First-principles data

* Al(CH<sub>3</sub>)<sub>3</sub>Br(ads) → Al(CH<sub>3</sub>)<sub>2</sub>Br(ads) + CH<sub>3</sub>(ads) on Mo(110): harmonic transition-state theory on optB88-vdW//rev-vdW-DF2 (remark: the same calculation in rev-vdW-DF2 missed its lab check on barriers; an adsorbate has partly split; a pose with a barely broken bond is lower; the path may rise further; only an estimate, as no saddle converged; a reactant or product has no intact minimum; further bonds break past the saddle) log10 k<sub>f</sub>(200 °C) in s⁻¹ 10.1, log10 k<sub>f</sub>(300 °C) in s⁻¹ 10.4, log10 k<sub>f</sub>(400 °C) in s⁻¹ 10.6
* diamond (carbon), substitutional F atom (FC), total magnetization (μB): 0 for q = +1, 1 for q = 0: r²SCAN configuration-coordinate difference ΔQ between the q = +1 and q = 0 equilibrium geometries 0.49 amu^½ Å, max. atomic displacement, +1/0 0.10 Å
* Si-terminated (0001) surface of 4H-SiC with one hydrogen atom adsorbed on each terminal Si, C atom (in C6H18HfN3; bonded to 3 H and N; one of 6 alike) of the adsorbed product of the step Si-H* + Hf(NMe2)4 → Si-Hf(NMe2)3* + HNMe2, adsorbed at an areal density of 1.02/nm²: r2SCAN ΔSCF on r2SCAN+rVV10 geometries (remark: not checked against measurements; the product may have lower forms) C 1s BE shift from C attached to 3 H and one N in TDMAHf vapor -0.03 eV, initial-state contribution to the C 1s core-level shift relative to C bonded to 3 H and N in gas-phase Hf(NMe2)4 1.02 eV, C 1s final-state shift referenced to C bonded to 3 H and N in gaseous TDMAHf -1.05 eV
* hexagonal rhenium diboride, no grain boundaries, completely diffuse surface scattering, orientation average: RPBE + a Boltzmann size-effect model (remark: not checked against measurements; its bulk resistivity comes from a calculation that missed its lab check) resistivity at 295 K for a film thickness of 5 nm 23.9 μΩ·cm, resistivity at 295 K for a film thickness of 10 nm 17.1 μΩ·cm, resistivity at 295 K for a film thickness of 20 nm 13.4 μΩ·cm, resistivity at 295 K for a film thickness of 50 nm 11.1 μΩ·cm
* gas-phase reaction Zr(NEt2)4 → ZrH(NEt2)3 + EtN=CHMe: ωB97M(2)//PBE0-D3(BJ) (remark: not checked against measurements; the saddle lies below the separated products) enthalpy of activation, ΔH‡, at T = 298 K for one step 161.4 kJ/mol
* TiO<sub>2</sub> (anatase, 8 f.u.) with Ti partially replaced by 1 Sc and 1 P, lowest-energy configuration found, zero stress: LDA (remark: the same calculation in r2SCAN+rVV10 missed its lab check; these methods wrongly put other TiO2 phases below rutile) total energy referenced to the rutile polymorph -49.8 meV per formula unit
* gaseous Si(NEt2)⁻, triplet, anion of: (diethylamido)silicon: ωB97M-V//ωB97X-D3(BJ) (remark: the singlet is spin-contaminated, so the true gap may differ much; a ground state's spin is unsure; more diffuse functions might bind the anion more) triplet-to-singlet electronic energy change 0.02 eV
* amorphous ternary oxide containing indium and zinc in a mole ratio of 1 to 3, Zn atom (bonded to 4 O; 3.70 Å from the defect) at an O vacancy holding one H (charge -1; as H on metal; the missing O was bonded to 1 In and 3 Zn; nearest metals Zn at 1.5 Å, Zn at 1.8 Å, In at 2.0 Å, Zn at 2.5 Å and Zn at 3.1 Å): r²SCAN (remark: not checked against measurements; a learned potential made the glass; it may ionize in a larger cell; metals trap two of the electrons, and in HSE06 such forms are almost never as stable as charge +1; without the cell's charged background, about 0.2 eV higher per unit of positive charge; with the core hole its sign may differ) initial-state Zn 1s core-level binding energy shift relative to the Zn average in the defect-free film -0.03 eV, Zn 1s BE shift (initial state only, same atom, defective minus pristine) 0.15 eV
* Hf(NH)Cl<sub>4</sub>(a) → HfCl<sub>4</sub>(a) + NH(a), HfN(100), Hf/N termination: RPBE//rev-vdW-DF2 (remark: this method puts whole depositions too far uphill; the program warned about an electronic state) ΔE<sub>rxn</sub> (species adsorbed separately) 1.08 eV
* porous organosilicate glass (SiCOH) with a CH3:Si ratio of 2:3 (Si<sub>27</sub>C<sub>18</sub>O<sub>45</sub>H<sub>54</sub> model), one Ne atom, at the transition state in the bottleneck of one simulation cell, centered 2.89 Å from the nearest atom of the unperturbed glass, shortest contact Ne···H 2.91 Å: r2SCAN+rVV10 (remark: the glass is a bond-switching model; a lower path may be missing; the top is approximate, as no saddle converged) Ne Bader charge -0.01 e, largest shift in position of a host atom 0.11 Å, glass strain energy 0.00 eV
* reaction Al(acac)(CH3)2* → Al(acac)(CH3)* + CH3* on Al-terminated RuAl(100), acac: acetylacetonate: harmonic transition-state theory on rev-vdW-DF2 (remark: this method missed its lab check on barriers; no saddle, as the path falls straight to the products) log10 k<sub>f</sub>(200 °C) in s⁻¹ 7.6, log10 k<sub>f</sub>(300 °C) in s⁻¹ 8.3, log10 k<sub>f</sub>(400 °C) in s⁻¹ 8.8, lg(k<sub>rev</sub>/s⁻¹) at 300 °C, site-normalised, unit coverages 7.8, log10 of the reactive uptake coefficient per gas-surface collision at T = 300 °C 0.0
* hydroxylated monoclinic ZrO<sub>2</sub>(-111) facet bearing 4.5 bridging OH groups per square nanometer, inhibitor layer of bis(dimethylamino)dimethylsilane (bound by SiMe2(NMe2)2 + H* → SiC4H12N* + C2H7N), 0.8 molecules per nm² in a 1.33 nm² surface cell: r2SCAN+rVV10 ⟨d(Si–O)⟩ for bonds to the surface 1.61 Å, ⟨d(N–Zr)⟩ for bonds to the surface 2.56 Å, mean Bader charge summed over the atoms of a molecule's largest adsorbed fragment 0.88 e, μ<sub>cell</sub>(inhibited) − μ<sub>cell</sub>(uninhibited), positive for the positive end outward 0.40 e Å
* gaseous AlH(NCO), name: hydrido(isocyanato)aluminium: ωB97M-V//ωB97X-D3(BJ) energy change of the cation on relaxation from the neutral geometry -0.95 eV, E(anion, optimized) − E(anion, neutral geometry) -0.41 eV
* amorphous InGaZnO4, Zn atom (neighbours O at 1.96, 1.97, 2.01 and 2.17 Å; nearest metal Ga at 2.99 Å; 2.08 Å from the defect) at an O vacancy (charge +1; the missing O was bonded to 1 In, 1 Ga and 2 Zn; nearest metals Ga at 1.8 Å, Zn at 2.1 Å, Zn at 2.1 Å, In at 2.7 Å and In at 3.2 Å): LAK on r2SCAN geometries (remark: not checked against measurements; a learned potential made the glass; the isotropic part lacks core polarization; this form is never the stable one in HSE06) isotropic ⁶⁷Zn hyperfine coupling constant 67.9 MHz, principal ⁶⁷Zn hyperfine coupling constant of smallest magnitude 62.7 MHz, intermediate-magnitude ⁶⁷Zn A-tensor principal component 66.2 MHz, largest-magnitude ⁶⁷Zn A-tensor principal component 74.9 MHz
* an isolated pair of neutral N and Hg atoms, lowest electronic state found, spin-unrestricted: scalar-relativistic r2SCAN ⟨S²⟩ value at R = 0.5 Å 0.76, ⟨S²⟩ value at R = 0.6 Å 0.76, ⟨S²⟩ value at R = 0.7 Å 0.76, ⟨S²⟩ value at R = 0.8 Å 0.75, ⟨S²⟩ value at R = 0.9 Å 0.75, ⟨S²⟩ value at R = 1 Å 0.75
* clean Ge(111)-(2×2) with adatoms, reaction Ge2H6(g) → GeH3* + GeH3* (dissociative adsorption; GeH3 goes to the Ge adatom and GeH3 to the Ge rest atom) at an adatom and the nearest rest atom (bare Ge and bare Ge), cell cross-section 1.66 nm² parallel to the surface: rev-vdW-DF2//r2SCAN+rVV10 (remark: not checked against measurements) E<sub>ads</sub> of the unreacted molecule (negative = bound) -0.37 eV, reaction energy with the separated reactants as the zero of energy, to the product -1.02 eV